First-principles data

compound & symmetry & case & method & work function [eV] \\
\hline
Mn2Pd7Sn3(01-14) slab & #164 & - & r²SCAN & 4.54 \\
Ta2Ni3(110) slab & #139 & - & r²SCAN & 4.63 \\
Y4SiN3 & P63/mmc & (10-16) surface & r²SCAN & 3.01 \\
LaGdO2(10-14) slab & #166 & - & r²SCAN & 2.65 \\
NbMn2(21-30) slab & #194 & - & r²SCAN & 3.97 \\
ordered In0.75Ga0.25Bi(210) slab & #215 & - & r2SCAN+rVV10 & 4.25 \\
Tb3InC(210) slab & #221 & - & r²SCAN & 2.98 \\
HfNi2(001) slab & #139 & without spin polarization & r²SCAN & 4.51 \\
MnGaGe(112) slab & #129 & - & r²SCAN & 4.27 \\
Sc5TeSe5(101) slab & #12 & - & r²SCAN & 3.43 \\
Tl2PbBi & P4mm & (110) surface & r²SCAN & 3.84 \\
YNbN2(0001) slab & #194 & - & r²SCAN & 3.45 \\
FeGe & C2/m & (31-1) surface & r²SCAN & 4.38 \\
B2 TiOs & Pm-3m & (110) surface & r²SCAN & 4.72 \\
Ta3Si(110) slab & #86 & - & PBEsol & 3.86 \\
B2 IrAl(211) slab & #221 & - & r²SCAN & 4.88 \\
Hf2Fe3Si(11-20) slab & #194 & - & r²SCAN & 4.11 \\
Fe3Ir8(112) slab & #12 & - & r²SCAN & 4.94 \\
Ho2SnTe(100) slab & #141 & - & r²SCAN & 3.92 \\
Ba2Ca2Al15(0001) slab & #166 & alternate slab termination & r²SCAN & 3.03 \\
Hf2Be2In(100) slab & #127 & - & r²SCAN & 3.62 \\
YZrMn4Ge4(101) slab & #123 & - & r²SCAN & 4.57 \\
Hf3C2N(10-12) slab & #164 & - & r2SCAN+rVV10 & 3.06 \\
TbMn2Si2(103) slab & #139 & - & r²SCAN & 3.87 \\